Computed values

r²SCAN predicts that the point defect Moᵢ in baddeleyite-type HfO₂ (total magnetic moment 0 μB for q = +6 and 1 μB for q = +5) (remark: an unsure charge correction; one charge would lose its carrier to a band; the host itself traps this carrier about as well; this method missed its lab check) has a (6+/5+) level relative to the valence band maximum of -0.19 eV and a (6+/5+) level's depth below the conduction band minimum of 4.77 eV.

HSE06 gives the point defect Fᵢ in tetragonal GeSi₃ [P4̄m2, no. 115] (ordered phase of the alloy) (remark: a lower state may be missing; this method missed its lab check) a (+/-) level relative to the valence band maximum of 0.60 eV and a (+/-) level's depth below the conduction band minimum of 0.32 eV.